Simulation summary

Calculations on K2InGaSn4 [Cc] (temperature: 300) with Boltzmann equation in r²SCAN yield a κl,avg (300 K, phonon BTE, r2SCAN) of 1.21 W m-1 K-1, a κ_lat along the lowest-conductivity axis (T = 300 K, BTE, r²SCAN) of 1.11 W m-1 K-1, a max/min LTC anisotropy at room temperature (DFT-r2SCAN + BTE) of 1.20, an average frequency-normalised phonon linewidth at room temperature (Boltzmann transport, r2SCAN) of 2.80 % and a ratio of coherence conductivity κc to total lattice thermal conductivity κL at room temperature (BTE with the r2SCAN functional) of 12.83 %.

With r2SCAN meta-GGA, we obtain for GdBiFe2O6 [Pmn2_1] a volumetric mass density of 8.13 g/cm^3, a formation energy ΔEcp relative to the most competing phases of 30 meV/atom and an energy of cohesion of 5.37 eV/atom.

With r²SCANh, of the electrons alone, at long wavelengths, we obtain for CdZn3Si4As8 [P-4] a Δn of 0.015 and a refractive index of 3.214.

With r2SCAN meta-GGA, we obtain for Mg3SnN [Pm-3m] a bandwidth of hyperbolic dispersion of 0.00 eV, a chroma in the L*a*b* color space of 10, a CIE 1976 lightness (L*) of 58, a colour coordinate a* of -4, a b* (yellowness/blueness) of -9 and a lowest plasma energy ħω_p over all polarisations of 4.47 eV.

With r2SCAN meta-GGA, we obtain for Sc2CO [R-3m] a volumetric mass density of 4.09 g/cm^3, a formation energy ΔEcp relative to the most competing phases of 20 meV/atom, an energy of cohesion of 6.75 eV/atom and an electronic density of states at the Fermi level N(EF) of 0.02 per eV per atom.

With r²SCANh, we obtain for La(N3)F2 [P2_1/m] a formation energy per atom of -2.04 eV/atom.

Calculations on HgInGaTe4 [P2_12_12_1] with G0W0 with spin-orbit coupling yield a calculated band gap of 1.12 eV.

Calculations on AgAuAs2Te2 [P2_1] with r²SCAN+rVV10 yield a volumetric mass density of 7.78 g/cm^3, a formation energy ΔEcp relative to the most competing phases of 104 meV/atom and an energy of cohesion of 2.97 eV/atom.